Computed values

1. intermetallic Ta₃W₄Mo₂ (space group P-3m1): DFT-PBEsol DOS near EF (about ±0.2 eV) 0.464 states/eV per atom, G_VRH 113.1 GPa, modulus of elasticity (Hill average) 298.2 GPa, elastic stiffness constant C11 414.8 GPa, elastic stiffness constant C12 200.7 GPa, elastic stiffness constant C13 202.9 GPa